Computed values

Crystal  Space group  System  Method  Remark  Result  lab value
willemite-II Si3N4  I-43d  -  hybrid DFT (HSE06)  -  calculated widest gap near the Fermi level 5.581 eV; calculated gap between filled and empty levels 5.581 eV  Si3N4 (amorphous): band gap = 5.0 eV (stoichiometric)
(100) Be₂SnSiP₄ surface  #82  5.2 Å slab  r²SCAN+rVV10  -  electron affinity 4.7 eV  -
Bi₂InO₄F  #12  -  hybrid DFT (HSE06)  -  formation energy -1.5 eV/atom  -
MnAu₂Ga  #225  germanium-for-gallium substitution (Ge(Ga)), site fraction 1/8  r²SCAN+rVV10  -  density of states within about 0.4 eV of the Fermi level 0.336 states/eV per atom; spin polarisation near the Fermi level -21.84 %; largest spin moment on one atom 4.244 μB  -
Hf₂S₃  #12  -  MACE-MPA-0 (machine-learned potential)  -  volume 19 Å³/atom  -
TiAu2  I4/mmm  (101) surface, 12.7 Å film  DFT (PBEsol)  -  surface energy 2.1 J/m2  -
BaSn₂Te₃  #26  neutral barium-site vacancy (V(Ba)), 24-site supercell, all Δμ = 0 relative to the elemental phases  MACE-MPA-0 (machine-learned potential)  -  formation energy 3.8 eV  -
KAg₂FeV₂O₈  #147  neutral antisite vanadium on the silver sublattice, 42-atom supercell  HISS  not the ground state  calculated gap between filled and empty levels 0.135 eV; net spin moment of the cell 15 μB; largest spin moment on one atom 3.826 μB  -
BaW₂O₆  #12  vanadium-for-tungsten substitution, site fraction 1/8  optB88-vdW  -  net spin moment of the cell 1 μB; largest spin moment on one atom 0.810 μB  -
(100) Fe₂Co₂Ni surface  #107  7.4 Å slab  DFT (r2SCAN)  -  net magnetic moment 2.1 μB/atom  -
Zn2SbNi3O8  R-3m  Ga substituting for Zn, 1 in 4  DFT (PBEsol)  not the ground state  density of states within about 0.4 eV of the Fermi level 0.262 states/eV per atom; spin polarisation near the Fermi level 46.70 %; net spin moment of the cell 11 μB; largest spin moment on one atom 1.438 μB  -
KCuS  #194  -  HISS  -  calculated widest gap near the Fermi level 2.165 eV; calculated gap between filled and empty levels 2.165 eV  -
(100) Ca₂MgO₃ surface  #71  9.7 Å slab  hybrid DFT (HSE06)  -  calculated band gap 3.2 eV  -
Fe₂CoGaC  #10  sulfur-for-carbon substitution (S(C)), site fraction 1/6  GAM  -  density of states within about 0.4 eV of the Fermi level 0.810 states/eV per atom; spin polarisation near the Fermi level -55.22 %; net spin moment of the cell 30.37 μB; largest spin moment on one atom 2.355 μB  -
Ti₃Ga  #223  neutral titanium-site vacancy (V(Ti)), 32-atom supercell  DFT (r2SCAN)  -  density of states within about 0.4 eV of the Fermi level 1.200 states/eV per atom  -
(110) Sc₄Zr surface  #87  5.1 Å slab  DFT (r2SCAN)  -  density of states within about 0.2 eV of the Fermi level 2.209 states/eV per atom  -
Hf3ZrRh2  P4mm  Ti substituting for Hf (next to 5 Hf, 4 Rh and 4 Zr), 1 in 12  PBEsol+DMFT  -  largest lasting moment of a d shell in the paramagnet 0.110 μB; largest instantaneous moment of a d shell 1.603 μB  -
SiSe₂  #14  bismuth-for-selenium substitution (Bi(Se)) (site 2 of 4), site fraction 1/16  r²SCAN+D3(BJ)  doubtful  lattice constant b 16.95 Å  -
Sc₄C₂F  #166  -  DFT (r2SCAN)  without LO-TO splitting  highest zone-center phonon frequency 539 cm-1  -
Ba₂PdSn₆  #164  -  HSE12s  -  calculated band gap 0.0 eV  -
SnSiO₄  #186  -  DFT (PBEsol)  doubtful: the cell and its end members may not have kept one structure  energy of mixing from SiO2 and SnO2 in the P63/mmc structure 17.19 meV/atom  -
(100) Fr₂RbNbTe₄ surface  #121  13.8 Å slab  DFT (PBEsol)  doubtful: the cells may differ in a second way, such as a distortion that only some of them made, so their differences needn't come from the stated change  electron affinity 3.8 eV  -
(100) CaO₂ surface  #33  7.0 Å slab  TM  -  ionization energy 4.3 eV  -
HfZrAuAg  P4mm  (110) surface, 9.8 Å film  DFT (r2SCAN)  -  work function 4.3 eV  -
MgFeBi₂O₆  #146  calcium-for-magnesium substitution (Ca(Mg)), site fraction 1/4  DFT (r2SCAN)  doubtful  spin polarisation near the Fermi level 91.67 %; net spin moment of the cell 16 μB; largest spin moment on one atom 3.455 μB  -
SrCuSF  #129  selenium-for-fluorine substitution (Se(F)), site fraction 1/8  DFT (r2SCAN)  -  substitution energy 7.3 eV  -
PdSi3P4  I-42m  As substituting for Si (site 1 of 2), 1 in 12  SCAN  -  substitution energy 1.9 eV  -
LiAgBi2Se4  P2/m  neutral Bi vacancy (site 2 of 2), 32-atom cell, from the pure elements  optB88-vdW  doubtful: it includes the strain energy of another functional's geometry  formation energy 2.5 eV  -
K3Ag5F8  Amm2  -  DFT (PBEsol)  -  volume 16 Å³/atom  -
Mg₂Pd₉Au  #123  -  DFT (r2SCAN)  -  density of states within about 0.4 eV of the Fermi level 0.805 states/eV per atom  -
(101) BaSr₂Sc₂O₆ surface  #139  4.0 Å slab  HSEsol  doubtful: it includes the strain energy of another functional's geometry  surface energy 0.8 J/m2  -
ThCr2Si2-type BaRu₂As₂  -  zinc-for-arsenic substitution (Zn(As)), 10% Zn substitution  DFT (r2SCAN)  -  density of states within about 0.4 eV of the Fermi level 0.443 states/eV per atom  -